Simulation summary

## amorphous In-Ga oxide (In:Ga = 1:2), Ga atom (bonded to 5 O; 2.70 Å from the defect) at interstitial H (charge -1; as a hydroxyl; nearest metals Ga at 2.4 Å, Ga at 2.4 Å, Ga at 2.5 Å, Ga at 2.7 Å and In at 2.9 Å)
HSE06 on r²SCAN geometries results
remark: such values missed their lab check; a learned potential made the glass; metals trap two of the electrons, and in HSE06 such forms are almost never as stable as charge +1; includes a lasting rearrangement of the glass
quadrupole coupling C_Q of ⁷¹Ga: -13.6 MHz

## amorphous Ga-Zn oxide (Ga:Zn = 5:1), Ga atom (with a share of the trapped electrons; neighbours O at 1.86, 1.90 and 1.94 Å; nearest metal Ga at 2.48 Å; 3.92 Å from the defect) at interstitial H (charge -1; as a hydroxyl; nearest metals Ga at 2.4 Å, Ga at 2.5 Å, Ga at 2.5 Å, Ga at 2.7 Å and Ga at 2.9 Å)
LAK on r²SCAN geometries results
remark: such values missed their lab check; a learned potential made the glass; metals trap two of the electrons; includes a lasting rearrangement of the glass
quadrupole coupling C_Q of ⁷¹Ga: -26.3 MHz
field-gradient asymmetry η: 0.76